| formula | space group | system | method | Ge magnetic moment in the lowest-energy configuration [μB] | relaxation volume Ω_rel of the lowest-energy state [Å³] | minimum Ge-Zr distance in the ground state [Å] |
|---|---|---|---|---|---|---|
| Zr | P63/mmc | Ge migration by the vacancy mechanism, on Zr's site, paired with a vacancy of Zr | r²SCAN | 0 | -23.2 | 3.02 |